Computed values

Ti₃Sb₄ (No. 12) was studied in r²SCAN+rVV10, where its theoretical density equals 6.32 g/cc, its cohesive energy equals 4.13 eV/atom and its DOS at the Fermi level equals 0.542 per eV per atom. Within r2SCAN, a (0001)-oriented hexagonal FeGe surface (No. 191) is found to have a work function of 5.05 eV. Within r2SCAN, In₂C (No. 139) is found to have a theoretical density of 5.50 g/cc, an energy above the lowest-energy combination of other phases of 682 meV per atom, a cohesive energy of 3.45 eV/atom and a DOS at the Fermi level of 0.28 per eV per atom. Mg2Cd3Ge5P10 (I-4) was studied in HSE06, where its theoretical density equals 3.94 g/cc and its energy above the lowest-energy combination of other phases equals 0 meV per atom.